* I4̄3d Bi₄Si₃O₁₂(110)/F4̄3m BeSe(110): r2SCAN+rVV10 work of interfacial separation 0.78 J/m2, shortest interatomic distance across the interface 1.48 Å, interface dipole (ID) -1.38 eV
* interface between Lu₃Si₅ and Si(001), with C segregation: r2SCAN with HSE06 band edges (remark: this method failed its lab check) electron injection barrier 0.02 eV, hole injection barrier 1.10 eV